Simulation summary

compound	space group	theory	remark	Li2O–Na2O mixing energy (Fm-3m endmembers as reference) [meV/atom]
Na7LiO4	P-43m	PET-OMAD-S (machine-learned potential)	doubtful: the cell and its end members may not have kept one structure	45.15